Computed values

Crystal, Theory, Result
Ta(111)/SrF2(111) stack, r2SCAN+rVV10, shortest distance across 2.17 Å; interface dipole 1.91 eV
"Al(111)/LaGaO3(110) stack, lattice match 3", r2SCAN+rVV10, shortest distance across 1.81 Å; interface dipole 0.865 eV
Mg(0001)/SiC2N4(111) stack, r2SCAN+rVV10, shortest distance across 2.14 Å
P4/nmm Ta2Se(001) on I4/mmm Ba2ZrO4(001), r2SCAN+rVV10, shortest distance across 3.12 Å; interface dipole 0.473 eV
ZrS(001)/TaB(010) stack, r2SCAN+rVV10, shortest distance across 2.37 Å
Pd3Sn(100)/Cu3NbS4(100) stack, r2SCAN+rVV10, shortest distance across 2.36 Å; interface dipole -0.0401 eV
Ir2Si(010)/cubic GeTe(110) stack, r2SCAN+rVV10, shortest distance across 2.44 Å; interface dipole 0.491 eV
NbSe2(0001)/tetragonal GeO2(100) stack, r2SCAN+rVV10, shortest distance across 3.16 Å; interface dipole -0.219 eV
CdTe(111)B/BaTe3(100) stack, r2SCAN+rVV10, shortest distance across 2.74 Å
"RbI(100)/Sr3GeO(010) stack, lattice match 3", r2SCAN+rVV10, shortest distance across 2.65 Å; interface dipole -0.630 eV
Ta2O5(100)/trigonal SiO2(10-10) stack, r2SCAN+rVV10, shortest distance across 1.64 Å
Ni3Sn4(001)/Sc2S3(111) stack, r2SCAN+rVV10, shortest distance across 2.14 Å; interface dipole -0.801 eV
Nb(110)/LaScO3(100) stack, r2SCAN+rVV10, shortest distance across 2.15 Å; interface dipole 2.31 eV
CsCl(100)/Si(100) stack, r2SCAN+rVV10, shortest distance across 2.21 Å; interface dipole -0.641 eV
R-3m Y2C(0001) on P3121 Se(10-10), r2SCAN+rVV10, shortest distance across 2.67 Å; interface dipole -0.930 eV
Fm-3m PtIn2(111) on P-3m1 SnSe2(0001), r2SCAN+rVV10, shortest distance across 2.58 Å; interface dipole -1.12 eV